r²SCAN+rVV10 predicts that GeAs2Te4 in R-3m, no. 166 has a minimum As–Te interatomic distance of 2.83 Å and a minimum Ge–Te interatomic distance of 2.93 Å.
HSE06 hybrid DFT predicts that the (110) surface of Ag2CdSiS4 in Pmn21 (ending in Cd over S, from the bulk band edges) has a conduction band minimum below the vacuum level of 3.82 eV.
HSE06 hybrid DFT gives a nitrogen–phosphorus defect pair (N(i)–P(N)) in wurtzite gallium mononitride a binding energy E_b (positive = bound) for P(N)[0] + N(i)[1+] -> (P(N)–N(i))[1+] of 0.09 eV, a binding energy E_b (positive = bound) for P(N)[0] + N(i)[0] -> (P(N)–N(i))[0] of 0.28 eV and a binding energy E_b (positive = bound) for P(N)[0] + N(i)[1−] -> (P(N)–N(i))[1−] of 0.04 eV.
r2SCAN meta-GGA gives a random solid solution of ZnTi0.875Ge0.125O3 in R-3, no. 148 an avg. NN spacing (Ti–O) of 1.98 Å and an avg. NN spacing (Ge–O) of 1.92 Å.
r²SCAN with HSE06 band edges gives F on S's site in Ca2SiS4 in Pnma (site 8d at 0.17 0.54 0.27) a charge-state transition level (1−/1+) referenced to the VBM of 2.85 eV and a charge-state transition level (1−/1+) under the CBM of 1.40 eV.
r2SCAN meta-GGA gives the (100) surface of Ca3Ga2Ge4O14 in C2 (ending in O over Ca) an occupied surface-state energy relative to the VBM of 0.85 eV and an isotropic part of the surface stress tensor (positive for tension) of 0.1 N/m.
r2SCAN meta-GGA gives Na4Si23(100) surface in Pm-3n, no. 223 (terminated by Na (out of Na3Si6), with 2 Si beneath and, on the other side, terminated by Na2Si6 (out of Na3Si6), with 2 Si beneath) a γ_avg of 0.84 J m⁻² and a directionally averaged mean tensile surface stress f of -0.3 N/m.
RPA+ on r²SCAN's orbitals predicts that migration of the helium interstitial in carborundum (SiC) (4H, neutral charge state) (remark: this method missed its lab check) has a ΔE_m for migration in the (0 0 1) plane of 2.17 eV.
HSE06 hybrid DFT gives Mg on Hf's site next to Sc on Hf's site in HfZrO4 in Pc (an ordered alloy) (remark: the host may rearrange around Mg_Hf–Sc_Hf(0); the host may rearrange around Mg_Hf(0)) a binding energy E_b (positive = bound) for neutral pair from neutral constituents of 1.17 eV.
r²SCAN+U predicts that the (0001) surface of InGaVF6 in P312 (ending in half a plane of In over 3 F) has an E_surf of 0.11 J m⁻².
HSE06 hybrid DFT gives a hydrogen–lithium defect pair (H(i)–Li(Be)) in wurtzite beryllium monoxide in P63mc, no. 186 a binding energy E_b (positive = bound) for p-type limit, E_F = E_v of 0.31 eV, a binding energy E_b (positive = bound) for E_F = E_v + E_g/2 of 1.16 eV, a binding energy E_b (positive = bound) for n-type limit, E_F = E_c of -0.44 eV and a binding energy E_b (positive = bound) for neutral pair from neutral constituents of 6.52 eV.
r²SCAN+rVV10 predicts that ordered Hg0.75Cd0.25Te(010) surface in Pmn21, no. 31 (HgCdTe2-terminated, with Hg2Te2 beneath) has an E_surf of 0.26 J m⁻².
r²SCAN with HSE06 band edges gives S on F's site in CsSi(P2O7)F in P21 (in the growth that favours it most) (remark: further charges may be stable) a formation energy (E_F = E_g/2) of 2.37 eV.
HSE06 hybrid DFT predicts that Ba2Zr7O16(11-23) surface in R-3, no. 148 (terminated by 2 O, with 3 O beneath, from the bulk band edges) has an E_vac − E_VBM of 7.19 eV.
r²SCAN+rVV10 with HSE06 band edges gives an indium-for-cadmium substitution in Cu2CdGeTe2Se2 in Fmm2, no. 42 (under the most favorable growth conditions for the defect) a formation energy (E_F = E_g/2) of 0.33 eV.
HSE06 hybrid DFT gives S on Zn's site in 4H-ZnS in P63mc (site 2b at 1/3 2/3 0.25) a charge-state transition level (1+/2+) referenced to the VBM of 0.23 eV, a charge-state transition level (1+/2+) under the CBM of 3.17 eV, a charge-state transition level (0/1+) referenced to the VBM of 0.72 eV, a charge-state transition level (0/1+) under the CBM of 2.69 eV, a charge-state transition level (1−/0) referenced to the VBM of 2.02 eV and a charge-state transition level (1−/0) under the CBM of 1.38 eV.
r2SCAN meta-GGA predicts that the (010) surface of Ca3MgO4 in Pmmm (ending in CaMgO2 over Ca2O2 and, on the other side, ending in Ca2O2 over CaMgO2) has a γ_avg of 0.78 J m⁻², a bulk CBM minus lowest unoccupied surface-state energy of 1.29 eV and a directionally averaged mean tensile surface stress f of 2.1 N/m.
r2SCAN meta-GGA predicts that rhombohedral barium carbodiimide(41-50) surface (N-terminated, with BaC (out of BaCN), a half layer of N, Ba, C, N (out of BaCN), BaC and N beneath) has an occupied surface-state energy relative to the VBM of 0.15 eV and an isotropic part of the surface stress tensor (positive for tension) of 0.3 N/m.
r2SCAN meta-GGA predicts that Ba9Nb10O30(001) surface in P-1, no. 2 (Nb5O10-terminated, with Ba5O5 beneath and, on the other side, Ba4O5-terminated, with Nb5O10 beneath) has a γ_avg of 1.14 J m⁻² and a directionally averaged mean tensile surface stress f of 1.8 N/m.
r²SCAN+rVV10 with HSE06 band edges gives a native yttrium interstitial in diyttrium tritelluride (Y2Te3) in R-3m, no. 166 (remark: further charges may be stable) a number of unpaired electrons in the +3 charge state of 0.00, a number of unpaired electrons in the +2 charge state of 1 and a number of unpaired electrons in the +1 charge state of 0.00.
r2SCAN meta-GGA gives BaRe2O8·H2O(010) surface in P-1, no. 2 (terminated by a half layer of O2H4, with O beneath) an occupied surface-state energy relative to the VBM of 0.27 eV, a bulk CBM minus lowest unoccupied surface-state energy of 0.20 eV and an isotropic part of the surface stress tensor (positive for tension) of 0.0 N/m.
r²SCAN with HSE06 band edges predicts that a beryllium-on-germanium antisite in chalcopyrite BeGeAs2 (under the most favorable growth conditions for the defect) (remark: further charges may be stable) has a defect formation energy of the 0 charge state for E_F at the valence band edge of 1.27 eV, a defect formation energy of the -1 charge state for E_F at the valence band edge of 1.31 eV and a defect formation energy of the -2 charge state for E_F at the valence band edge of 1.45 eV.
r2SCAN meta-GGA predicts that Sr6Al7O16(100) surface in I-43d, no. 220 (Al-terminated, with SrO2 beneath) has an electron work function of 2.80 eV.
r2SCAN meta-GGA predicts that YTiSi(100) surface in P4/nmm, no. 129 (YTiSi-terminated, with YTiSi beneath) has an electron work function of 3.51 eV.